Computed values

## Ti6Li2ZnSn3 (C2/m)
r²SCAN results
density of states within about 0.4 eV of the Fermi level: 0.892 states/eV per atom
shear modulus (Hill average): 52.70 GPa
Young's modulus (Hill average): 133.9 GPa
highest zone-centre vibration of the computed cell: 420.1 cm⁻¹
energy of mixing from Ti2ZnSn and Ti2LiSn in the P4/mmm structure: -4.375 meV/atom
Poisson's ratio (Hill average): 0.270

## Sr3BaTe4 (Cmmm)
GGA-PBEsol results
formation energy: -1.75 eV per atom

## Ca2Pt5AuAl4 (Cmmm), +0.75% uniaxial strain along [001]
WC results
remark: doubtful
density of states within about 0.4 eV of the Fermi level: 0.317 states/eV per atom

## Y4Te3Se3S (C2)
r²SCAN results
density: 5.141 g/cm³
mean distance to the nearest neighbour: 2.812 Å
lattice constant a: 6.957 Å
lattice constant b: 14.00 Å
lattice constant c: 6.918 Å
β of the conventional cell: 105.0 °

## Ni2AgGa (I4/mmm)
HSE results
remark: without LO-TO splitting
highest zone-center phonon frequency: 244 cm⁻¹

## CuYSe2 (C2/m)
DFT-LDA results
mean electron effective mass: 0.62 electron masses

## MoHf2N3 (Immm)
PET-MAD-S 1.6 (machine-learned potential) results
lowest optical phonon at the zone centre (negative if imaginary): -217.2 cm⁻¹

## BeCdSi2As4 (I-4)
TPSSh results
calculated band gap: 1.75 eV